DFT results

According to r2SCAN+rVV10, Sr6Bi2NSe (P21/c) has a volume of 33.1 Å³/atom.
At the r²SCAN level, IrPdZnGa (P4mm) shows a states at the Fermi level of 0.24 per eV per atom.